At the HSE06 on r2SCAN geometries level, an O atom (neighbours Ga at 1.81 Å (which has 3 O), Ga at 1.86 Å (4 O), Zn at 2.13 Å (4 O); 3.41 Å from the defect) at an O vacancy (charge +1; the missing O was bonded to 2 Ga and 1 Zn; nearest metals Ga at 1.8 Å, Ga at 1.8 Å, Zn at 2.1 Å, Zn at 2.9 Å and Zn at 3.6 Å) in InGaZnO₄ (amorphous, low density, 5.24 g/cm³) (remark: a learned potential made the glass; the structure isn't a minimum in HSE06; this form is never the stable one in HSE06) shows a net s spin on the atom (in its PAW sphere) of 0.004 electrons and a net p spin on the atom (in its PAW sphere) of 0.054 electrons.

According to GGA-PBEsol, random substitution of ruthenium by copper in ruthenium aluminide [#221] (2.8 per 100 lattice sites, or 6% of the Ru sites) has a typical distance from Cu to the nearest Cu of 4.65 Å, a typical distance from Cu to the nearest Ru of 2.90 Å, a typical distance from Cu to the nearest Al of 2.61 Å, a typical distance from Ru to the nearest Ru of 2.96 Å, a typical distance from Ru to the nearest Al of 2.55 Å and a typical distance from Al to the nearest Al of 2.93 Å.

According to r2SCAN+rVV10, the band of the antisymmetric C-H stretch of CH3 bonded to N (the lower in wavenumber of 2 such; 9 modes per cell) at the reacting site after the step Ge-H* + Hf(NMe2)4 → Ge-Hf(NMe2)3* + HNMe2 on Ge(100)-(2×1), with one H on each dimer atom (1.3 nm² cell) (remark: not checked against measurements; this method's intensities are noisy on Si and Ge, and weak ones by twofold or more; the product may have lower forms) has an infrared intensity (per cell, field normal to the surface) of 110 km/mol.

According to DD-r2SCAN, Nb on Si's site in α-quartz SiO2 [P3221] (net spin 0 μB at charge +1 and 1 μB at charge 0) (remark: such values missed their lab check) has a vertical emission energy if radiative (electron capture at charge +1) of 2.95 eV, a vertical photoionization energy (electron release from charge 0) of 6.01 eV, a vertical emission energy if radiative (hole capture at charge 0) of 4.57 eV and a vertical photoionization energy (hole release from charge +1) of 7.63 eV.